compound, case, theory, remark, quadrupole coupling C_Q of ¹⁷O [MHz], field-gradient asymmetry η
InGaZnO4 in a low-density amorphous state at 5.24 g/cm³, "O atom (bonded to 4 In; 3.55 Å from the defect) at an O vacancy holding one H (charge -1; as H on metal; the missing O was bonded to 2 In and 1 Zn; nearest metals In at 1.6 Å, In at 1.8 Å, Zn at 2.2 Å, Zn at 2.6 Å and In at 3.4 Å)", DFT-r2SCAN, "such values missed their lab check; a learned potential made the glass; metals trap two of the electrons, and in HSE06 such forms are almost never as stable as charge +1", 2.52, 0.28